{"compound": "NH3* → NH2* + H* on Ir(111) precovered with 7.8 NH/nm²", "system": "cell cross-section 1.03 nm^2", "method": "harmonic transition-state theory on RPBE//rev-vdW-DF2", "remark": "the reactant is unbound in this method, so this means little", "log10(k_1/s⁻¹), forward step, T = 200 °C": 1.0, "log10(k_1/s⁻¹), forward step, T = 300 °C": 3.0, "log10(k_1/s⁻¹), forward step, T = 400 °C": 4.4}
{"compound": "the reaction SiH2CH3* → SiHCH3* + H* on Si-terminated CoSi2(111)", "method": "harmonic transition-state theory on optB88-vdW//rev-vdW-DF2", "remark": "the same calculation in rev-vdW-DF2 missed its lab check on barriers", "log10(k_1/s⁻¹), forward step, T = 200 °C": 10.6, "log10(k_1/s⁻¹), forward step, T = 300 °C": 10.9, "log10(k_1/s⁻¹), forward step, T = 400 °C": 11.1, "log10 k_b (s⁻¹ per site, unit coverages) at 300 °C": 8.4}
{"compound": "the reaction Ru(tmm)(CO)3* → Ru(tmm)(CO)2* + CO* on Ru(10-15)", "system": "tmm: trimethylenemethane", "method": "harmonic transition-state theory on optB88-vdW//rev-vdW-DF2", "remark": "the same calculation in rev-vdW-DF2 missed its lab check on barriers; an earlier saddle may be higher; it probably has a faster way to split; the saddle is mainly another motion than the bond's breaking", "log10(k_1/s⁻¹), forward step, T = 200 °C": 11.4, "log10(k_1/s⁻¹), forward step, T = 300 °C": 11.6, "log10(k_1/s⁻¹), forward step, T = 400 °C": 11.7, "log10 k_b (s⁻¹ per site, unit coverages) at 300 °C": 3.5, "reactive sticking coefficient at 300 °C (log10)": 0.0}
{"compound": "decomposition of surface-bound PF2 to surface-bound PF and fluorine adatom on Rh(111)", "method": "harmonic transition-state theory on rev-vdW-DF2", "remark": "this method missed its lab check on barriers", "log10(k_1/s⁻¹), forward step, T = 200 °C": 4.5, "log10(k_1/s⁻¹), forward step, T = 300 °C": 6.0, "log10(k_1/s⁻¹), forward step, T = 400 °C": 7.0, "log10 k_b (s⁻¹ per site, unit coverages) at 300 °C": 8.8}
{"compound": "the reaction NH2CH2CH2N* → NHCH2CH2N* + H* on Al/Ni-terminated NiAl(110)", "method": "harmonic transition-state theory on rev-vdW-DF2", "remark": "this method missed its lab check on barriers", "log10(k_1/s⁻¹), forward step, T = 200 °C": 4.0, "log10(k_1/s⁻¹), forward step, T = 300 °C": 5.7, "log10(k_1/s⁻¹), forward step, T = 400 °C": 6.8, "log10 k_b (s⁻¹ per site, unit coverages) at 300 °C": 5.2}
{"compound": "dissociation of adsorbed SiCl3N(CH3)2 into adsorbed N(CH3)2 and SiCl3 on Si-terminated C49 TiSi2(021) (lattice parameters a < c < b)", "method": "harmonic transition-state theory on rev-vdW-DF2", "remark": "this method missed its lab check on barriers; only an estimate, as no saddle converged", "log10(k_1/s⁻¹), forward step, T = 200 °C": -4.6, "log10(k_1/s⁻¹), forward step, T = 300 °C": -1.6, "log10(k_1/s⁻¹), forward step, T = 400 °C": 0.5, "log10 k_b (s⁻¹ per site, unit coverages) at 300 °C": -7.9, "reactive sticking coefficient at 300 °C (log10)": -13.7}
{"compound": "C2H5* + O* → CH3CH* + OH* step on the (111) surface of Mo", "method": "harmonic transition-state theory on optB88-vdW//rev-vdW-DF2", "remark": "the same calculation in rev-vdW-DF2 missed its lab check on barriers", "lg(k_f/s⁻¹) at 200 °C, site-normalised, unit coverages": 1.7, "lg(k_f/s⁻¹) at 300 °C, site-normalised, unit coverages": 3.7, "lg(k_f/s⁻¹) at 400 °C, site-normalised, unit coverages": 5.1, "log10 k_b (s⁻¹ per site, unit coverages) at 300 °C": 8.0}
{"compound": "reaction H2* + I* → HI* + H* on Al-terminated γ-TiAl(110)", "method": "harmonic transition-state theory on RPBE//rev-vdW-DF2", "remark": "probably too high; only an estimate, as no saddle converged", "lg(k_f/s⁻¹) at 200 °C, site-normalised, unit coverages": -4.8, "lg(k_f/s⁻¹) at 300 °C, site-normalised, unit coverages": -2.0, "lg(k_f/s⁻¹) at 400 °C, site-normalised, unit coverages": -0.1, "log10 k_b (s⁻¹ per site, unit coverages) at 300 °C": 7.0}
{"compound": "the reaction Cu(hfac)2* → Cu(hfac)* + hfac* on Al-terminated θ-CuAl2(001)", "system": "hfac: hexafluoroacetylacetonate", "method": "harmonic transition-state theory on RPBE//rev-vdW-DF2", "remark": "it probably has a faster way to split", "log10(k_1/s⁻¹), forward step, T = 200 °C": 9.2, "log10(k_1/s⁻¹), forward step, T = 300 °C": 9.7, "log10(k_1/s⁻¹), forward step, T = 400 °C": 10.1, "reactive sticking coefficient at 300 °C (log10)": 0.0}
{"compound": "the reaction Ta(N(CH3)2)2* → Ta(N(CH3)2)* + N(CH3)2* on N-terminated ε-TaN(10-11)", "method": "harmonic transition-state theory on rev-vdW-DF2", "remark": "this method missed its lab check on barriers", "log10(k_1/s⁻¹), forward step, T = 200 °C": 3.6, "log10(k_1/s⁻¹), forward step, T = 300 °C": 5.2, "log10(k_1/s⁻¹), forward step, T = 400 °C": 6.3, "log10 k_b (s⁻¹ per site, unit coverages) at 300 °C": 5.7}
{"compound": "H atom transfer from adsorbed SiHCl2 to the Si-terminated NbSi2(10-12) surface, leaving SiCl2*", "method": "harmonic transition-state theory on r2SCAN+rVV10//rev-vdW-DF2", "remark": "the same calculation in rev-vdW-DF2 missed its lab check on barriers", "log10(k_1/s⁻¹), forward step, T = 200 °C": 9.7, "log10(k_1/s⁻¹), forward step, T = 300 °C": 10.4, "log10(k_1/s⁻¹), forward step, T = 400 °C": 10.9, "log10 k_b (s⁻¹ per site, unit coverages) at 300 °C": 7.9}
{"compound": "the reaction Ti(NH2)F3* → Ti(NH2)F2* + F* on N/Ti-terminated TiN(100)", "method": "harmonic transition-state theory on RPBE//rev-vdW-DF2", "log10(k_1/s⁻¹), forward step, T = 200 °C": -5.3, "log10(k_1/s⁻¹), forward step, T = 300 °C": -2.0, "log10(k_1/s⁻¹), forward step, T = 400 °C": 0.3, "log10 k_b (s⁻¹ per site, unit coverages) at 300 °C": 6.3}
{"compound": "the reaction W(CH3)* → W* + CH3* on W(110)", "method": "harmonic transition-state theory on rev-vdW-DF2", "remark": "this method missed its lab check on barriers", "log10(k_1/s⁻¹), forward step, T = 200 °C": 8.1, "log10(k_1/s⁻¹), forward step, T = 300 °C": 8.6, "log10(k_1/s⁻¹), forward step, T = 400 °C": 9.0, "log10 k_b (s⁻¹ per site, unit coverages) at 300 °C": 7.0}
{"compound": "the reaction CH3OH* → CH3O* + H* on Co(0001)", "method": "harmonic transition-state theory on RPBE//rev-vdW-DF2", "log10(k_1/s⁻¹), forward step, T = 200 °C": 4.6, "log10(k_1/s⁻¹), forward step, T = 300 °C": 6.1, "log10(k_1/s⁻¹), forward step, T = 400 °C": 7.1, "log10 k_b (s⁻¹ per site, unit coverages) at 300 °C": 1.6, "reactive sticking coefficient at 300 °C (log10)": -10.3}
{"compound": "dissociation of adsorbed Al(N(CH3)3) into adsorbed Al and adsorbed N(CH3)3 on the Al-terminated RuAl(100) surface", "method": "harmonic transition-state theory on RPBE//rev-vdW-DF2", "remark": "only an estimate, as no saddle converged", "log10(k_1/s⁻¹), forward step, T = 200 °C": 9.9, "log10(k_1/s⁻¹), forward step, T = 300 °C": 10.4, "log10(k_1/s⁻¹), forward step, T = 400 °C": 10.8}